Simulation summary

compound & system & theory & result \\
\hline
the product complex of the gas-phase ligand exchange MoH(O)2F + SiH4 → MoH2(O)2 + SiH3F & singlet & ωB97X-D3(BJ) & Si-F internuclear distance for the bond formed in going from reactants to products 1.65 angstrom; silicon-fluorine bond order from Mayer analysis for the bond that the reaction forms 0.87 \\
gas-phase insertion TS for SiF$_4$ + GeH$_2$ → GeH$_2$FSiF$_3$ & along the singlet reaction coordinate & ωB97X-D3(BJ) & bond-breaking Si···F distance 1.76 angstrom; Mayer bond order of the scissile silicon–fluorine bond 0.73; r(Si–Ge) for the bond being formed 2.43 angstrom; Si–Ge Mayer bond order (forming bond) 0.74; r(Ge–F) for the bond being formed 2.08 angstrom; Ge–F Mayer bond order (forming bond) 0.33 \\
the reactant complex of the gas-phase ligand exchange SiH2F2 + AlH3 → SiH3F + AlH2F & singlet & ωB97X-D3(BJ) & silicon–fluorine distance for the bond that the reaction cleaves 1.67 angstrom; MBO of the Si–F bond that breaks in the reaction 0.82; aluminum–hydrogen distance for the bond that the reaction cleaves 1.62 angstrom; MBO of the Al–H bond that breaks in the reaction 0.78; Si-H internuclear distance for the bond formed in going from reactants to products 2.31 angstrom; silicon-hydrogen bond order from Mayer analysis for the bond that the reaction forms 0.17 \\
reaction intermediate of IrH$_3$F$_3$ + SiH$_4$ → IrH$_4$F$_2$ + SiH$_3$F (ligand exchange, gas phase) & S = 3/2, reacting bonds limited to Ir-F (old) and Si-F (new) & ωB97X-D3(BJ) & Si-F internuclear distance for the bond formed in going from reactants to products 1.65 angstrom; silicon-fluorine bond order from Mayer analysis for the bond that the reaction forms 0.88 \\